{"compound": "In7Lu6Pd16 (311)", "space_group": "Fm-3m", "method": "r²SCAN", "γ_surf [J/m²]": 1.32}
{"compound": "chalcopyrite MgSiAs2", "space_group": "I-42d", "method": "r2SCAN+rVV10", "density [g/cc]": 3.62, "E_compound − E_competing phases [meV/atom]": -21, "cohesive energy [eV per atom]": 3.60}
{"compound": "MgMo2O7", "space_group": "Pa-3", "method": "HSE", "calculated direct gap Eg^dir [eV]": 5.11, "calculated energy gap including spin-orbit interaction [eV]": 5.09}
{"compound": "Co2ScSi2Ti (10-1)", "space_group": "P2_1/c", "method": "r²SCAN", "vacuum work function [eV]": 4.29}